reaction Cu(iPr-amd)* → Cu(CH3CH(CH2)NC(CH3)NCH(CH3)CH3)* + H* on Al-terminated θ-CuAl2(001) precovered with 3.8 CH3 per nm², 1.83 nm² cell, iPr-amd: N,N'-diisopropylacetamidinate by harmonic transition-state theory on optB88-vdW//rev-vdW-DF2 (remark: the same calculation in rev-vdW-DF2 missed its lab check on clean surfaces' barriers; the surface itself rearranges; the layer rearranges into a lower form than its reference; the search may have missed a lower arrangement of the layer; may be too fast, as any rise to the separated fragments isn't counted) -> lg(k_fwd/s⁻¹) at 200 °C -6.1, lg(k_fwd/s⁻¹) at 300 °C -2.9, lg(k_fwd/s⁻¹) at 400 °C -0.6
gaseous ScCl2(PH3), name: dichloro(phosphine)scandium by ωB97M-V//ωB97X-D3(BJ) (remark: not checked against measurements; a ground state's spin is unsure) -> electron affinity (adiabatic) 0.66 eV